DFT results

H interstitial near the amorphous HfO2/amorphous InGaZn4O7 interface, host a-HfO2, depth from interface 2: 0.7 Å, bonded neighbors: 1 O at q = +1, 1 In and 1 Zn at q = -1
functional: DFT-HSE06
remark: one site in one model; shallow levels aren't counted
stable charge across the gap of amorphous InGaZn4O7: 1 e

oxygen vacancy with incorporated fluorine near the interface between amorphous Al2O3 and the amorphous InGaZn4O7 beneath it, at a depth of 0.2 Å in amorphous Al2O3 from interface 1
functional: HISS
remark: one site in one model; shallow levels aren't counted
stable charge across the gap of amorphous InGaZn4O7: 1 e